Computed values

Au-Ga compound Au<sub>2</sub>Ga<sub>5</sub>, slab model of the (001) surface, about 10 Å thick (on the ordered crystal's own axes), with Ag for the outermost Au by LDA => mean density of states in a window of roughly ±0.2 eV centred on E<sub>F</sub> 0.351 states/eV per atom
Zr3Ga5 in Cmcm, (100) surface, 8.8 Å film by HSE06 => mean density of states in a window of roughly ±0.2 eV centred on E<sub>F</sub> 0.384 states/eV per atom
scandium(I) chloride in R-3m by LDA (VWN) => mean density of states in a window of roughly ±0.2 eV centred on E<sub>F</sub> 1.815 states/eV per atom, mean magnitude of the group velocity on the Fermi surface 0.909 10⁵ m/s
Mn-Fe-Ni compound MnFe<sub>2</sub>Ni in P3m1, (11-20) surface, 4.9 Å film by HSE12s => mean density of states in a window of roughly ±0.2 eV centred on E<sub>F</sub> 0.259 states/eV per atom, electron spin polarization in an energy window around E<sub>F</sub> 15.79 %, largest on-site spin moment 4.498 μ_B
NiCuSb<sub>2</sub> (nickel copper antimonide) in P-3m1, (10-10) surface, 7.0 Å film by r²SCAN => mean density of states in a window of roughly ±0.2 eV centred on E<sub>F</sub> 0.543 states/eV per atom
Ir-Co-Al compound IrCo<sub>5</sub>Al<sub>6</sub> in Cmmm, (010) surface, 12.1 Å film by r²SCAN => mean density of states in a window of roughly ±0.2 eV centred on E<sub>F</sub> 0.449 states/eV per atom
MgRuAs (magnesium ruthenium arsenide) in P-62m, (10-10) surface, 5.8 Å film by LDA => mean density of states in a window of roughly ±0.2 eV centred on E<sub>F</sub> 0.829 states/eV per atom
Ti4MnRh3 in P4/mmm, (110) surface, 10.5 Å film by PBEsol => mean density of states in a window of roughly ±0.2 eV centred on E<sub>F</sub> 0.970 states/eV per atom